DFT results

Formula; Space group; Method; Result
sodium manganese indium chloride NaMnInCl4; P21/m, no. 11; r²SCAN+U+rVV10; "nearest neighbours (Mn–Cl) 2.35 Å; nearest neighbours (Na–Cl) 2.78 Å; nearest neighbours (In–Cl) 2.97 Å"
palladium gallium bromide PdGa2Br8; C2/m, no. 12; r²SCAN+rVV10; "nearest neighbours (Ga–Br) 2.27 Å; nearest neighbours (Pd–Br) 2.46 Å"
C4H12FeN10S4; P-1, no. 2; r²SCAN+rVV10; "nearest neighbours (N–H) 1.02 Å; nearest neighbours (C–N) 1.17 Å; nearest neighbours (C–S) 1.63 Å; nearest neighbours (Fe–N) 1.90 Å"
Gd3BiO4Br4; Amm2; r²SCAN+rVV10; "nearest neighbours (Gd–O) 2.25 Å; nearest neighbours (Bi–O) 2.26 Å; nearest neighbours (Gd–Br) 3.10 Å"
sodium thallium manganese chloride NaTlMnCl5; C2/c, no. 15; r²SCAN+U+rVV10; "nearest neighbours (Mn–Cl) 2.23 Å; nearest neighbours (Na–Cl) 2.63 Å; nearest neighbours (Tl–Cl) 2.93 Å"
Sc-Nb-Co compound Sc2NbCo9; R-3m, no. 166; r²SCAN; "nearest neighbours (Co–Co) 2.37 Å; nearest neighbours (Nb–Co) 2.76 Å; nearest neighbours (Sc–Co) 2.76 Å"
Mg(HSeO3)2·4H2O; C2/c, no. 15; r²SCAN+rVV10; "nearest neighbours (H–O) 0.98 Å; nearest neighbours (Se–O) 1.67 Å; nearest neighbours (Mg–O) 2.01 Å"
Fr2Al2Sb3; C2/m; r²SCAN+rVV10; "nearest neighbours (Al–Sb) 2.71 Å; nearest neighbours (Fr–Sb) 3.74 Å"
Ti-V-Co compound Ti3VCo2; P4/mmm, no. 123; r²SCAN; "nearest neighbours (Ti–Co) 2.58 Å; nearest neighbours (Ti–V) 2.68 Å"
scandium tin antimonide Sc6Sn2Sb; P-62m, no. 189; r²SCAN; "nearest neighbours (Sc–Sb) 2.88 Å; nearest neighbours (Sc–Sn) 2.91 Å"
Y-Pt-Ag compound YPt8Ag3; R3m, no. 160; r²SCAN; "nearest neighbours (Pt–Pt) 2.64 Å; nearest neighbours (Pt–Ag) 2.99 Å; nearest neighbours (Y–Pt) 3.10 Å"
CsPu(AsO4)2; P-3; r²SCAN+U; "nearest neighbours (As–O) 1.63 Å; nearest neighbours (Pu–O) 2.14 Å; nearest neighbours (Cs–O) 3.24 Å"